Calculated properties

Formula, Symmetry, Method, Computed minimum direct band gap (G0W0+SOC) [eV], Computed difference between the direct and fundamental band gaps (G0W0+SOC) [eV]
Ba4O6Sn, No. 167, G0W0@r2SCAN (with r2SCAN's spin-orbit coupling added), 4.52, 0.00
Tl2BaTe2, P-3m1, G0W0@r2SCAN (with r2SCAN's spin-orbit coupling added), 2.15, 0.00
STAS (Al3O14Si2Sr3Ta), -, G0W0@r2SCAN (with r2SCAN's spin-orbit coupling added), 7.54, 0.05
NaMgSb, P4/nmm, G0W0@r2SCAN (with r2SCAN's spin-orbit coupling added), 1.98, 0.13